Computed values

r2SCAN gives antiperovskite Cu₄N a density of states N(E) averaged over approximately EF ± 0.2 eV of 0.333 states/eV per atom, a Voigt–Reuss–Hill shear modulus of 55.59 GPa, an aggregate Young's modulus Y (VRH) of 149.3 GPa, an elastic tensor component C11 of 270.1 GPa, an elastic tensor component C12 of 103.3 GPa and an elastic tensor component C44 of 42.14 GPa.
LDA gives Mg₃Y₄Co₂ [P2/m, #10] (+1.5% uniaxial strain along [100], other dimensions held) a density of states N(E) averaged over approximately EF ± 0.2 eV of 0.867 states/eV per atom.
optB88-vdW gives Pd₇Ge [Fm3̄m, #225] (+2.4% biaxial strain in the (001) plane, other dimensions held) a density of states N(E) averaged over approximately EF ± 0.2 eV of 1.375 states/eV per atom.
PBEsol predicts that B₅NAs₄ [R3m, #160] has a density of states N(E) averaged over approximately EF ± 0.2 eV of 0.031 states/eV per atom.
WC gives W7Ge [I4/mmm] a density of states N(E) averaged over approximately EF ± 0.2 eV of 0.527 states/eV per atom.
WC predicts that Ba₄Pt₂AuZn [P6̄m2, #187] (+2.4% biaxial strain in the (11-20) plane, other dimensions held) has a density of states N(E) averaged over approximately EF ± 0.2 eV of 0.628 states/eV per atom, a ΔE vs. the undeformed cell of 8.726 meV/atom and an average in-plane normal stress (+ tensile, − compressive) of 1.549 GPa.
WC gives Hf2VSi2 [P4/mbm] a density of states N(E) averaged over approximately EF ± 0.2 eV of 0.510 states/eV per atom.
LDA predicts that Sc₄Au₃Zn [P4/mmm, #123] has a density of states N(E) averaged over approximately EF ± 0.2 eV of 0.758 states/eV per atom.